* bare (100) face of W, one impact of a neutral 15 eV He atom, incident along the normal, on a line that passes 0.19 Å from W 1.5 Å below the top and 0.21 Å from W 4.7 Å below the top, slab at 0 K, at the moment of the greatest force on the projectile: RPBE on r2SCAN geometries (remark: not checked against measurements; one trajectory, not a mean) potential energy referenced to the undisturbed surface and a distant projectile 14.36 eV
* clean (10-10) surface of β-Si3N4, surface N atom (bonded to 2 Si, and to Hf of the adsorbate; level with the adsorbate-free surface's top heavy atom; one of 2 alike) beside reacted HfCl4 (split into Cl2Hf (on N and Si) and 2 × Cl (on Si)), coverage 0.76 per nm²: PBEsol ΔSCF on r2SCAN+rVV10 geometries (remark: its lab check passed, but had no case like this; other products may be lower) N 1s core-level binding energy (CLBE, from the surface's pre-adsorption vacuum level, aligned to one measured peak) 403.25 eV, nitrogen 1s core-electron binding energy shift (ΔCEBE) from the same level in the substrate -0.41 eV
* SiC in P63mc, slip by 1/3[2-1-10] on (0001), 4H polytype, in the shuffle set, under 2% compressive biaxial strain in the plane: DFT (r2SCAN) (remark: not checked against measurements) unstable stacking fault energy γ_usf with relaxation only normal to the slip plane 4237 mJ/m², normalized displacement at the GSFE curve maximum, with atoms relaxed only normal to the fault plane 0.5, maximum restoring stress, relaxation along the plane normal only 45.28 GPa
* α-cristobalite SiO2 (101) with silanol number αOH = 4.9 nm⁻² (single silanols), Hf atom (in C6H19HfInN3O2; bonded to O and 3 N) of the adsorbed product of the step In-O-H* + Hf(NMe2)4 → In-O-Hf(NMe2)3* + HNMe2 (earlier: InMe3 binds at O-H and loses Me as CH4, then H2O replaces the grafted group's Me with OH, releasing CH4 (twice)), coverage 0.61 per nm²: r2SCAN ΔSCF on r2SCAN+rVV10 geometries (remark: its lab check passed, but had no case like this; its calibration, in a metal, may not carry over; the product may have lower forms; less sure for a transition metal in a compound) Hf 4f7/2 core-level binding energy (CLBE, from the surface's pre-adsorption vacuum level, aligned to one measured peak) 21.45 eV